Crystal, Space group, Functional, Result
SnAuCu2, "Ama2, orthorhombic", r2SCAN meta-GGA, imaginary part of the interband dielectric function at 0.5 eV 90; imaginary part of the interband dielectric function at 0.75 eV 50; imaginary part of the interband dielectric function at 1 eV 30; imaginary part of the interband dielectric function at 1.25 eV 28; imaginary part of the interband dielectric function at 1.5 eV 24; imaginary part of the interband dielectric function at 2 eV 19
InPtIrSc, "I-4m2, tetragonal", r2SCAN meta-GGA, incompressibility 178 GPa
RuSnTe, "P2_1/c, monoclinic", r2SCAN meta-GGA, average electron effective mass 0.82 m_0
MoNbGe, "Pnma, orthorhombic", r2SCAN meta-GGA, mean imaginary dielectric constant ε₂ due to interband transitions at wavelengths of 800 to 2500 nm 45